Computed values

compound & space group & system & theory & average binding energy of the Mg atoms [eV per atom] & average voltage for complete magnesium deintercalation [V] & volume expansion on Mg insertion, relative to the empty host [%] & energy above the convex hull of competing phases for the host emptied of all magnesium [meV per atom] & average voltage for full Mg extraction [V] \\
\hline
Mg4Mn5(AsO4)6 & P21/c & element: Mg & r2SCAN+U & 6.78 & 3.39 & 14.1 & 87 & 3.39 \\